Calculated properties

r2SCAN, from the optical spectrum predicts that NaBiNb2S4 [R-3m] (wavelength: 633, thickness: 10) has a Drude plasma energy ħω_p of 3.97 eV.
r2SCAN+rVV10, from the optical spectrum predicts that ZrSiTe [P4/nmm] has a Drude plasma energy ħω_p of 3.40 eV.
r2SCAN+rVV10, from the optical spectrum predicts that Pd6TlTe2 [I4mm] has a Drude plasma energy ħω_p of 3.08 eV.
r2SCAN, from the optical spectrum gives PdAu2 [I4/mmm] (wavelength: 633, thickness: 10) a Drude plasma energy ħω_p of 6.99 eV.
PBE, from the optical spectrum predicts that Li2Pd2Sb [R-3m] (wavelength: 633, thickness: 10) has a Drude plasma energy ħω_p of 5.49 eV.
r2SCAN, from the optical spectrum predicts that L10 PdCd has a Drude plasma energy ħω_p of 7.18 eV.
r2SCAN, from the optical spectrum gives BaPd2P2 [P4/mmm] a Drude plasma energy ħω_p of 4.47 eV.
r2SCAN, from the optical spectrum gives ScOsP [Pnma] a Drude plasma energy ħω_p of 1.81 eV.
r2SCAN, from the optical spectrum predicts that Mg3Pd3Sn2Ge [Imm2] has a Drude plasma energy ħω_p of 6.63 eV.
r2SCAN, from the optical spectrum predicts that Na3RhSi [P4/mmm] has a Drude plasma energy ħω_p of 2.98 eV.
r2SCAN+rVV10, from the optical spectrum gives Sc2HfSe3S [Amm2] a Drude plasma energy ħω_p of 3.78 eV.
r2SCAN, from the optical spectrum gives Ti2Al6SiC [R-3m] a Drude plasma energy ħω_p of 6.34 eV.
PBEsol, from the optical spectrum gives SrYPd4Ga2 [P-6m2] (wavelength: 800, thickness: 10) a Drude plasma energy ħω_p of 5.14 eV.
r2SCAN+rVV10, from the optical spectrum predicts that BaCu5AgP2 [P4/mmm] has a Drude plasma energy ħω_p of 4.37 eV.
r2SCAN, from the optical spectrum gives In3NbS2 [P-6m2] (wavelength: 886, thickness: 10) a Drude plasma energy ħω_p of 6.03 eV.
r2SCAN+rVV10, from the optical spectrum gives BaHg [Pm-3m] a Drude plasma energy ħω_p of 5.13 eV.
r2SCAN, from the optical spectrum predicts that Mg2CrB6 [P6/mmm] has a Drude plasma energy ħω_p of 3.58 eV.
r2SCAN, from the optical spectrum gives Mg2RhSb [Fm-3m] a Drude plasma energy ħω_p of 6.05 eV.
r2SCAN, from the optical spectrum predicts that CaHg3 [Pm-3m] has a Drude plasma energy ħω_p of 6.79 eV.
r2SCAN, from the optical spectrum predicts that Mg2AgIn [Fm-3m] has a Drude plasma energy ħω_p of 7.48 eV.
r2SCAN, from the optical spectrum predicts that 413 MAX phase AlTi4N3 has a Drude plasma energy ħω_p of 1.68 eV.
r2SCAN, from the optical spectrum predicts that PdAlGe [F-43m] has a Drude plasma energy ħω_p of 7.08 eV.
r2SCAN, from the optical spectrum gives MoI2F6 [Fmmm] a Drude plasma energy ħω_p of 2.85 eV.
r2SCAN, from the optical spectrum predicts that BaPdP [P63/mmc] has a Drude plasma energy ħω_p of 4.42 eV.
r2SCAN, from the optical spectrum gives MgAu2 [I4/mmm] a Drude plasma energy ħω_p of 8.11 eV.
PBEsol, from the optical spectrum predicts that CaAu5 [P6/mmm] (wavelength: 633, thickness: 10) has a Drude plasma energy ħω_p of 6.03 eV.
r2SCAN+rVV10, from the optical spectrum predicts that Hf4C3F2 [P-3m1] has a Drude plasma energy ħω_p of 3.82 eV.
r2SCAN, from the optical spectrum gives LuPd2Cd [Fm-3m] a Drude plasma energy ħω_p of 7.01 eV.
r2SCAN, from the optical spectrum predicts that RbK7ZnSn [P3m1] (wavelength: 633, thickness: 10) has a Drude plasma energy ħω_p of 3.21 eV.
r2SCAN, from the optical spectrum predicts that BaCu2Sb2 [I4/mmm] has a Drude plasma energy ħω_p of 2.91 eV.
r2SCAN, from the optical spectrum predicts that Na2Sr2Hg [P4/mmm] has a Drude plasma energy ħω_p of 3.34 eV.
r2SCAN, from the optical spectrum predicts that α-Rh2As has a Drude plasma energy ħω_p of 6.31 eV.